Simulation summary

| compound | symmetry | functional | electronic dielectric permittivity εel (r2SCAN meta-GGA) |
|---|---|---|---|
| As3ClGa4S | Pmn2_1 | r²SCAN | 7.82 |
| CdO6Pb2Te | R-3 | r²SCAN | 5.25 |
| Se2SrTl2 | R-3m | r²SCAN | 7.39 |
| GeNF | Pca21 | r²SCAN | 3.37 |
| Li2Se3Sn | Cc | r²SCAN | 5.20 |
| In2MgSe4 | R-3m | r²SCAN | 6.33 |
| BiBrO2Sr | Cmcm | r²SCAN | 4.04 |
| I2O5Sc2Sr3 | I2_13 | r²SCAN | 3.64 |
| CsNb3O10Pb2 | Pmc2_1 | r²SCAN | 4.92 |
| NbSBr2 | C2 | r²SCAN | 6.28 |
| CsF2NbO2 | P4/mmm | r²SCAN | 3.82 |
| AlF7Hf | Cmme | r²SCAN | 2.31 |